[rev-vdW-DF2] Bi8Se3 in R-3m: volume = 32 A^3/atom
[GGA-PBEsol] Zn4Mg4S7Se in P3m1, no. 156, (10-10)-plane biaxial strain: +3%: volume = 22 A^3/atom